At the GGA-PBEsol level, scandium aluminate (space group No. 160) shows a hole effective mass (harmonic mean over directions) of 1.048 m_e. According to PBE+D3(BJ), ordered Sb$_2$Se$_{1.5}$Te$_{1.5}$ (space group No. 6) (under uniaxial strain of -1% in the [100] direction) (remark: doubtful: the gap is so narrow that the bands may be inverted) has a hole effective mass (harmonic mean over directions) of 0.561 m_e.